Simulation summary

crystal	functional	remark	stretched Si-Br bond length in the TS geometry (bond breaking) [Å]	ν_imag of the transition state (magnitude, slab frozen) [1/cm]	net QTAIM charge on the adsorbate in the transition state [e]	ΔZPE‡ (forward) [eV]
Br loss from SiBr3* to give SiBr2* and Br* on the Si-terminated (210) facet of TiSi (axis convention b < c < a)	rev-vdW-DF2	-	3.01	74	-0.84	-0.01
dissociation of adsorbed SiHBr3 into SiHBr2* and Br* on Si-terminated NbSi2(10-12)	rev-vdW-DF2	a lower path, on which other bonds change too, may exist; further bonds break past the saddle	2.38	67	-0.24	-0.02